Simulation summary

RPBE//rev-vdW-DF2 predicts that an adsorbed CH₃ layer on ZrAl₃(110) (D0₂₃ structure, Al-terminated) (simulation cell of 1.47 nm² in the surface plane) (remark: not checked against measurements; the surface itself rearranges; at best metastable in rev-vdW-DF2) has an integral adsorption energy per adsorbate at 10.9 nm⁻² (negative if bound) of -1.19 eV.
optB88-vdW//rev-vdW-DF2 gives an adlayer of iPr-dad on Al-terminated NiAl(100) (1.49 nm² cell, iPr-dad: 1,4-diisopropyl-1,4-diazabutadiene) (remark: not checked against measurements) an integral adsorption energy per adsorbate at 0.7 nm⁻² (negative if bound) of -4.19 eV, an integral adsorption energy per adsorbate at 1.3 nm⁻² (negative if bound) of -4.18 eV and an integral adsorption energy per adsorbate at 2.0 nm⁻² (negative if bound) of -3.80 eV.